Simulation summary

| compound | symmetry | case | theory | result |
|---|---|---|---|---|
| hexagonal Ti5Sn3 | P6_3/mcm, #193 | Cd_Sn defect, 1 in 12 | DFT-LDA | average DOS within approximately ±0.4 eV of the Fermi level 0.985 states/eV per atom |
| tetragonal Mg2ZrPt9 | P4/mmm, #123 | Zn_Pt defect (site 1 of 4), 1 in 18 | HSE | ΔE_sub 0.22 eV |
| KGeF2Cl | P21/m | (010) surface, 8.8 Å film | SevenNet-l3i5 (machine-learned potential) | specific surface energy 0.15 J/m² |
| Zr4FeNi | I422 | Li substituting for Ni, 1 in 4 | GGA-PBEsol | ΔE_sub 2.15 eV |